Calculations on cubic sodium chlorate with DFT-PBE yield a net spin moment of 0.00 μB per atom.

Calculations on Sb8Te3 (R-3m) with DFT-PBE yield a net spin moment of 0.00 μB per atom.

With DFT-r2SCAN, we obtain for K4Cu4AlF15 (P4/m) a net spin moment of 0.00 μB per atom.

With r²SCAN+rVV10, we obtain for NaCaP (F-43m) a net spin moment of 0.00 μB per atom.